Computed values

DFT (PBE) run on Rh-on-Rh(100) growth (substrate temperature 535 K, deposition rate 0.1 ML/s) finished: terrace diffusion barrier = 0.912 eV, step-edge descent barrier = 1.21 eV